Computed values

Crystal; Space group; System; Method; Remark; Result
I2S2Sn3; C2/m; -; PET-MAD-S 1.6 (machine-learned potential); -; θ_D from elastic constants 154.3 K
Al2InNP2; I-4m2; uniaxial strain ∥ [001]: -3%; PBEsol; -; theoretical E_g^dir 0.565 eV
CGe4Sn; I-4m2; P = 3 GPa; r2SCAN; -; V/N 19.9 Å^3/atom
F4SSe3Zn4; P1; -; r2SCAN; -; "maximum zone-centre phonon frequency ω_max of the modelled cell 515.5 1/cm; mixing energy relative to ZnSeF and ZnSF in the C2 structure 1.982 meV per atom"
BiSbTe3; P2/m; -; LDA; -; theoretical E_g^dir 0.196 eV
AgMgScTe3; Cm; -; r2SCAN; -; lowest zone-center optical phonon frequency (negative if imaginary) 30.86 1/cm
As4CsRbV2; F-43m; -; PET-MAD-S 1.6 (machine-learned potential); without LO-TO splitting; highest Γ-point phonon frequency 369 1/cm
As3In4N; P3m1; P = 3 GPa; HSE06; -; electronic DOS in a window of about ±0.2 eV centered on the Fermi energy 0.050 states/eV per atom
O4ScY; Cm; P = 3 GPa; HSE06+BSE; -; "exciton binding energy (lowest direct state) 1.051 eV; excitation energy of the lowest-lying bright excitonic state 4.492 eV; BSE refractive index at 589 nm 2.120"
B2 AlIr; Pm-3m; uniaxial strain ∥ [001]: -2.25%; r2SCAN-L; -; "electronic DOS in a window of about ±0.2 eV centered on the Fermi energy 0.380 states/eV per atom; average electron speed at the Fermi level 3.139 10⁵ m/s; energy relative to the unstrained structure 6.575 meV per atom; uniaxial stress (+ tensile, − compressive) -6.832 GPa"
Ag2AlBaSn; Imm2; -; LDA; doubtful: it includes the strain energy of another functional's geometry; ΔH_f -0.31 eV per atom
Mo2Ta; Cmcm; -; r2SCAN; -; ΔH_f -0.17 eV per atom
Br4Cl2CsLiSn; C2; -3% (001) biaxial strain, out-of-plane dimension fixed; r2SCAN; -; lowest zone-center optical phonon frequency (negative if imaginary) 30.23 1/cm
ordered Sc0.5Al0.5N; R3m; P = 4 GPa; r2SCAN; -; V/N 12.2 Å^3/atom
HgMg5S4Te2; R3; -; HISS; -; V/N 26.2 Å^3/atom
TlGa3Al2P6; P3m1; -; r2SCAN+rVV10; doubtful: it includes the strain energy of another functional's geometry; ΔH_f -0.43 eV per atom